Formula & Symmetry & Functional & Heat of formation [eV atom⁻¹] & experiment \\
\hline
LiCrF6 & P-1 & r²SCAN+U+rVV10 & -2.53 & - \\
ScZr4Ge3 & I4/mcm & r²SCAN & -0.81 & - \\
Nd(NH2SO3)3·2H2O & P-1 & r²SCAN+D4 & -1.25 & - \\
Mg13Cd4In2Te18 & Pmm2 & r²SCAN & -0.84 & - \\
Ac2O3 (actinium oxide) & R-3c & HSE06 & -3.36 & - \\
2H-WS2 & P63/mmc & r²SCAN+D4 & -0.92 & formation enthalpy = -259.4 kJ/mol (C7, 298.15 K) \\
CuCdZnTe3 & C2/m & r²SCAN+rVV10 & -0.26 & - \\
CsRb3 & P63/mmc & r²SCAN & 0.00 & - \\
Li3Ga7Ge6N16 & P63 & r²SCAN & -0.53 & - \\
HfMo7 & C2/m & r²SCAN & -0.04 & - \\
Sn3Ta5O15 & P4bm & r²SCAN & -2.56 & - \\
Pd2AuGa & P4/mbm & r²SCAN & -0.45 & - \\
Li4HgCdSn2S8 & P-4 & r²SCAN+rVV10 & -0.93 & - \\
V3O & C2/m & PBEsol & -1.07 & - \\
RbAlCl4 & Pnma & r²SCAN+rVV10 & -2.10 & - \\
Ca3MgZrO6 & R-3c & r²SCAN & -3.19 & - \\
V3WRe5Al & I4/mmm & LDA & -0.26 & - \\
Sr7AgCu24O32 & Cmmm & r²SCAN+U & -1.27 & - \\
Rb2Na & P63/mmc & r²SCAN+rVV10 & 0.06 & - \\
Cd7InP16 & P1 & r²SCANh & -0.18 & - \\
IrIn31Sb32 & Cm & r²SCAN+rVV10 & -0.17 & - \\
Pd6Si & Cmcm & r²SCAN & -0.31 & - \\
NaHf2N3 & P-3m1 & PBEsol & -1.53 & - \\
Cu3ZnInSnO6 & P6322 & HSE06 & -1.20 & - \\
LiCa2Os3 & P63/mmc & LDA & 0.04 & - \\
Th4AgHg & I422 & r²SCAN+rVV10 & -0.13 & - \\
Ti2Ge2N & P63/mmc & PBEsol & -1.01 & - \\
LiPt4 & P63/mmc & r²SCAN & 0.08 & - \\
BaAgZrSbO6 & P4/nmm & r²SCAN & -2.37 & - \\
Cs2PrTe2I & P-3m1 & r²SCAN+rVV10 & -1.69 & - \\
Bi3Sb2Br2 & R-3m & r²SCAN+D4 & -0.19 & - \\
Ti3W3C5N & P63mc & r²SCAN & -0.75 & - \\